formula; symmetry; system; functional; result
intermetallic Nb4NiGa; P4/mcc, No. 124; (102) face, spin-restricted; r²SCAN; surface formation energy 2.57 J/m²
intermetallic Gd2RuCd; Fm-3m, No. 225; -; r²SCAN; formation energy -0.25 eV per atom
sodium thallium oxide NaTlO2; R-3m, No. 166; -; r²SCAN; VB1–VB2 splitting at the VBM 0.00 eV
rubidium mercury selenide Rb2Hg3Se4; Ibam, No. 72; -; the study of doping limits (r2SCAN+rVV10, against HSE06's band edges); n-type Fermi-level pinning position below the conduction band edge 0.30 eV
SrRhSi2; Cmcm; (131) surface; r²SCAN; work function 3.49 eV
FeCo4Ni4; I4/mmm; -; r²SCAN; formation energy -0.02 eV per atom
Cr3Si-type trimolybdenum silicide; -; -; r²SCAN; "elongation ratio of the Wulff shape 1; flatness of the minimum-surface-energy crystal shape 1; dominant facet family's share of the equilibrium crystal shape (ECS) area 46 %; ⟨γ⟩_Wulff 2.81 J/m²; nanoparticle formation energy (size 5 nm) -0.016 eV per atom; sphericity of the equilibrium crystal shape 0.98"
Li3AsO4; Pmn21; -; HSE; "calculated smallest valence-to-conduction band separation at the same k-point 6.69 eV; calculated Eg (with SOC) 6.55 eV"
indium gallium tin oxide InGaSnO5; P2/m, No. 10; -; HSE; calculated bandgap energy 3.29 eV
rhombohedral lanthanum nickel manganite; -; (10-14) face; r²SCAN; ionization energy 5.49 eV
stannite Cu2CdSiTe4; I-42m; -; r2SCAN+rVV10; calculated bandgap energy 0.75 eV
Hf6GaSb2; P-62m; -; r²SCAN; mean atomic volume 21.0 Å3/atom
Zn3SeS2; P3m1, No. 156; -; r²SCAN; magnetization M 0.00 Bohr magnetons per atom
intermetallic Y3PtAg2; P-3m1, No. 164; -; r²SCAN; mean atomic volume 22.7 Å3/atom
RbYZnTe3; Cmcm; -; HSE; formation energy -1.28 eV per atom
intermetallic HfPdCuIn; F-43m, No. 216; -; r²SCAN; "G 43 GPa; tensile modulus 118 GPa"